{"formula": "α-Al₂O₃", "case": "As interstitial (Asᵢ), charge +3, no free-carrier scattering, 1e20 defects/cm³", "xc": "HSE06 (partly with r2SCAN force constants) + T-matrix and Boltzmann transport", "remark": "the same calculation in r2SCAN missed its lab check on dopants that give free carriers; the defect's scattering is probably a little low", "300 K lattice thermal conductivity k⊥c [W m⁻¹ K⁻¹]": 24.2, "lattice thermal conductivity along the c axis at 300 K [W m⁻¹ K⁻¹]": 25.3}
{"formula": "4H-SiC", "case": "Au dopant on a Si site (Au_Si), 4H polytype, hexagonal (h) Si site, neutral, 3 unpaired electrons, 1e20 defects/cm³, averaged over directions", "xc": "r2SCAN + T-matrix and Boltzmann transport", "remark": "this method missed its lab check; leaves out scattering by the defect's spin or reorientation", "phonon thermal conductivity kph at 300 K for a Casimir length of 20 nm [W m⁻¹ K⁻¹]": 25.5, "phonon thermal conductivity kph at 300 K for a Casimir length of 100 nm [W m⁻¹ K⁻¹]": 55.8, "phonon thermal conductivity kph at 300 K for a Casimir length of 1000 nm [W m⁻¹ K⁻¹]": 88.9}
{"formula": "ZnInGaO₄", "sg": "R3m, rhombohedral", "case": "Be dopant on a Ga site (Be_Ga), ordered model, charge -1, no free-carrier scattering, 1e20 defects/cm³", "xc": "r2SCAN + T-matrix and Boltzmann transport", "remark": "this method missed its lab check on dopants that give free carriers; the defect's scattering is probably a little low; the real, disordered material conducts heat much less well", "300 K lattice thermal conductivity k⊥c [W m⁻¹ K⁻¹]": 22.8, "lattice thermal conductivity along the c axis at 300 K [W m⁻¹ K⁻¹]": 17.8}
{"formula": "monoclinic Ga₂O₃", "case": "V_O, threefold (two tetrahedral Ga neighbors) O site, charge +2, no free-carrier scattering, 1e20 defects/cm³, averaged over directions", "xc": "r2SCAN + T-matrix and Boltzmann transport", "remark": "this method missed its lab check on dopants that give free carriers; the defect's scattering is probably a little low; a lower structure may have been missed; this charge state may not be the stable one", "phonon thermal conductivity kph at 300 K for a Casimir length of 20 nm [W m⁻¹ K⁻¹]": 4.93, "phonon thermal conductivity kph at 300 K for a Casimir length of 100 nm [W m⁻¹ K⁻¹]": 7.44, "phonon thermal conductivity kph at 300 K for a Casimir length of 1000 nm [W m⁻¹ K⁻¹]": 11.1}
{"formula": "C", "sg": "Fd-3m", "case": "Pd on C's site, charge +1, 1 unpaired electron, no free-carrier scattering, 1e20 defects/cm³", "xc": "HSE06 (partly with r2SCAN force constants) + T-matrix and Boltzmann transport", "remark": "the same calculation in r2SCAN missed its lab check on dopants that give free carriers; leaves out scattering by the defect's spin or reorientation; rough, as its spin state depends on the k-points", "phonon thermal conductivity kph at 300 K for a Casimir length of 20 nm [W m⁻¹ K⁻¹]": 62.5, "phonon thermal conductivity kph at 300 K for a Casimir length of 100 nm [W m⁻¹ K⁻¹]": 163, "phonon thermal conductivity kph at 300 K for a Casimir length of 1000 nm [W m⁻¹ K⁻¹]": 286}
{"formula": "beta-Si₃N₄", "case": "Sb dopant on a Si site (Sb_Si), charge +1, no free-carrier scattering, 1e20 defects/cm³, averaged over directions", "xc": "PBEsol (partly with r2SCAN force constants) + T-matrix and Boltzmann transport", "remark": "the same calculation in r2SCAN missed its lab check on dopants that give free carriers; may not be converged in the phonon mesh; this method makes the pure crystal's conductivity far too high", "κ_lat at 300 K with the defects modeled as pure mass disorder [W m⁻¹ K⁻¹]": 71.9}
{"formula": "GaN", "case": "Rh dopant on a Ga site (Rh_Ga), charge +2, no free-carrier scattering, averaged over directions", "xc": "HSE06 (partly with r2SCAN force constants) + T-matrix and Boltzmann transport", "remark": "the same calculation in r2SCAN missed its lab check on dopants that give free carriers; the defect's scattering is probably a little low; from a small supercell, whose images affect the defect strongly", "kL (300 K, defect conc. 1e17 cm⁻³) [W m⁻¹ K⁻¹]": 238, "phonon heat conductivity for 1 × 10¹⁸ defects per cubic centimetre at 300 K [W m⁻¹ K⁻¹]": 235, "lattice thermal conductivity (LTC) with 1 × 10^19 defects/cm^3 at T = 300 K [W m⁻¹ K⁻¹]": 212, "kph (300 K, defect conc. 1e20 cm⁻³) [W m⁻¹ K⁻¹]": 136, "lattice part of the thermal conductivity at 300 K with 1 × 10²¹ defects per cm³ [W m⁻¹ K⁻¹]": 63.7}
{"formula": "monoclinic HfO₂", "sg": "P2₁/c, monoclinic", "case": "Mg dopant on a Hf site (Mg_Hf), charge -2, no free-carrier scattering, 1e20 defects/cm³, averaged over directions", "xc": "r2SCAN + T-matrix and Boltzmann transport", "remark": "this method missed its lab check on dopants that give free carriers; the host's anharmonic force constants fit less well than usual", "κ_lat at 300 K with the defects modeled as pure mass disorder [W m⁻¹ K⁻¹]": 12.2}